Calculated properties

| formula | symmetry | theory | remark | result |
|---|---|---|---|---|
| Pd (111) in contact with WO<sub>3</sub> (001) | - | r²SCAN+rVV10 | - | interface distance d<sub>int</sub> 1.65 Å |
| RbLaO<sub>2</sub> (10-14)/LiCl (100) junction | - | r²SCAN+rVV10 with HSE06 band edges | - | VBM of the film relative to the substrate 2.31 eV; CBM of the film relative to the substrate -0.837 eV |
| monoclinic HfZrO<sub>4</sub> (001) [ferroelectric hafnia (100)] with a HoTl (110) overlayer, coincidence cell 4 | - | r²SCAN+rVV10 with HSE06 band edges | this method failed a lab check: a barrier's change between two metals on one substrate; 4f levels left out | electron Schottky barrier 1.36 eV; hole Schottky barrier 4.36 eV |
| manganese aluminium boride MAB phase | - | rev-vdW-DF2 | - | ΔH<sub>f</sub> -0.49 eV per atom |
| CsAu (110)/Ge (100) junction, coincidence cell 2 | - | r²SCAN+rVV10 | - | smallest cross-interface atomic separation 2.46 Å; potential step due to the interface dipole -2.36 eV |
| Sr<sub>3</sub>P<sub>4</sub> (110)/BaWO<sub>4</sub> (001) junction | - | r²SCAN+rVV10 | - | work of separation 0.761 J m-2; smallest cross-interface atomic separation 2.49 Å; potential step due to the interface dipole 0.221 eV |
| MgTaN<sub>2</sub> | P6<sub>3</sub>/mmc | DFT-r2SCAN | - | driving force (−ΔE) for reaction with solid copper 0.00 eV per Cu atom; first-step mass gain due to Cu uptake 0.0 % |
| CaZnF<sub>4</sub> (001)/cubic ZrO<sub>2</sub> (110) junction | - | r²SCAN+rVV10 | - | work of separation 1.46 J m-2; smallest cross-interface atomic separation 2.17 Å; potential step due to the interface dipole 0.609 eV |
| Al (110)/ML GaS contact | - | r²SCAN+rVV10 with HSE06 band edges | this method failed a lab check: a barrier's change between two contacts, against spectra | electron Schottky barrier 0.487 eV; hole Schottky barrier 2.79 eV |
| trigonal La<sub>2</sub>O<sub>3</sub> (0001)/Ge (111) junction | - | r²SCAN+rVV10 with HSE06 band edges | - | VBM of the film relative to the substrate -4.03 eV; CBM of the film relative to the substrate 0.573 eV |
| Ge (110)/BaZnO<sub>2</sub> (10-12) junction, coincidence cell 2 | - | r²SCAN+rVV10 | - | work of separation 1.59 J m-2; smallest cross-interface atomic separation 1.82 Å; potential step due to the interface dipole 2.15 eV |
| Pm-3m KZnF3(100) on Pm-3m RbHgF3(100) | - | r²SCAN+rVV10 with HSE06 band edges | - | VBM of the film relative to the substrate -0.906 eV; CBM of the film relative to the substrate 3.25 eV |
| TaO<sub>2</sub> (110)/ZnP<sub>2</sub> (001) junction | - | r²SCAN+rVV10 | this method failed a lab check: work of separation | work of separation 0.940 J m-2 |
| P-4m2 AlInAs2(001) [zincblende (100)] on P63/mmc CuScO2(11-20) | - | r²SCAN+rVV10 | - | work of separation 1.05 J m-2; smallest cross-interface atomic separation 2.20 Å; potential step due to the interface dipole 1.29 eV |
| Fe<sub>5</sub>Ir<sub>3</sub> | P4/mmm | DFT-r2SCAN | - | first-step mass gain due to Al uptake 2.5 % |
| film of FeNb on a-HfO<sub>2</sub> | - | DFT-r2SCAN | a learned potential made the glass | separated-electrode WF 3.78 eV; W<sub>sep</sub> (unrelaxed) 2.84 J m-2 |